Compound; Symmetry; Functional; Result
Ru2VTi3; P4/mmm; r2SCAN; "permittivity at 633 nm (ε1) 17; permittivity at 633 nm (ε2) 32"
C6H5FN2O4; Pc; r2SCAN+rVV10 shifted to the HSE06 gap; "refractive index at long wavelengths 1.62; electronic permittivity 2.64; refractive index at 589 nm 1.66; birefringence at long wavelengths 0.325; birefringence at 589 nm 0.369; Abbe number 26"
SrHfSiO5; C2/c; r2SCAN; bulk modulus 124 GPa
Bi2CoO3(SO4); Pbcm; r2SCAN+U+rVV10; "largest spin moment within a sphere 2.57 μB; mean spin splitting in the top 1 eV of filled states 0.002 eV; mean spin splitting in the bottom 1 eV of empty states 0.008 eV; best other order less best altermagnet 0.0 meV per magnetic atom"
BiK3F6; P2_1/c; r2SCAN; formation energy -2.84 eV/atom
PtFeV6; Amm2; r2SCAN; "states at Fermi level with spin-orbit coupling 0.73 per eV per atom; cohesive energy with spin-orbit coupling 4.93 eV/atom"
CaIn15Sn4; P4/mmm; r2SCAN; "nearest neighbours (In–Sn) 3.16 Å; nearest neighbours (In–In) 3.26 Å; nearest neighbours (Ca–In) 3.33 Å"
Rh3Ca2Si; R-3m; r2SCAN; "field gradient Vzz (Si) -3.42 ×10²¹ V/m²; field gradient's asymmetry (Si) 0.00"